DFT results

HSE gives Zr₂Se₃ in C2/c a calculated E_gap of 0.00 eV.

r2SCAN+rVV10 gives Ca₂SnSe₄ in Pbam an electron effective mass along b of 0.22 m₀, an effective electron mass in the a direction of 0.34 m₀ and an electron m* (∥ c) of 0.37 m₀.

r²SCAN gives Y₆Rh₂Bi in Immm a plasma frequency of 1.53 eV, an rms Fermi velocity ⟨v_F²⟩^(1/2) of 1.83 ×10⁵ m/s, a ρ_0 × λ of 44.4 ×10⁻¹⁶ Ω m², a minimum plasma frequency of 1.50 eV, a maximum plasma energy ħω_p of 1.59 eV and a product of bulk resistivity and mean free path (ρ_0λ) along the optimal axis of 40.0 ×10⁻¹⁶ Ω m².

r2SCAN shifted to the HSE06 gap gives RbZnInO₃ in P2₁/m a static refractive index n(0) of 1.83, an electronic contribution to the dielectric constant of 3.34, an index of refraction at 589 nm of 1.88, a zero-frequency electronic birefringence Δn(0) of 0.100, a birefringence value (Δn) at λ = 589 nm of 0.111 and an Abbe's number of 18.

r2SCAN+rVV10 gives La₅Sb₂NSe in P4/mmm a mean Bader basin volume V_Bader of La of 24.8 Å3, a mean Bader basin volume V_Bader of Sb of 44.1 Å3, a mean Bader basin volume V_Bader of N of 14.3 Å3 and a mean Bader basin volume V_Bader of Se of 39.6 Å3.

r2SCAN+rVV10 predicts that Y₈P₃Te₄Se in R-3m has an imaginary part of the dielectric constant due to interband transitions at 3 eV of 5.2 and an imaginary part of the dielectric constant due to interband transitions at 5 eV of 9.5.

r2SCAN+U predicts that BaLa5Cr5TiO18 in P3 has an electron effective mass in the ab plane of 3.1 m₀.

r²SCAN predicts that Ca3PdIn3Ge2 in P-62m has a mean Bader basin volume V_Bader of Ca of 14.3 Å3, a mean Bader basin volume V_Bader of Pd of 25.6 Å3, a mean Bader basin volume V_Bader of In of 25.0 Å3 and a mean Bader basin volume V_Bader of Ge of 31.6 Å3.